First-principles data

According to r²SCAN, Pt2NiGe2 [Amm2] (at 2.5 GPa) has an electronic DOS in a window of about ±0.2 eV centered on the Fermi energy of 0.393 states/eV per atom.